DFT results

[PET-OMAD-S (machine-learned potential)] half-Heusler ScNiBi (remark: without LO-TO splitting): ω_max(Γ) = 228 cm-1